BiAsO4 (P21/c), Bi vacancy by r²SCAN with HSE06 band edges → zero phonon line (electron capture at charge -2) 3.46 eV, relaxation energy (electron capture at charge -2) 1.35 eV, mean phonon energy (electron capture at charge -2) 57 meV, classical barrier to nonradiative capture (electron capture at charge -2) 0.82 eV, emission peak if radiative (electron capture at charge -2) 2.10 eV, emission width at 300 K (electron capture at charge -2) 0.73 eV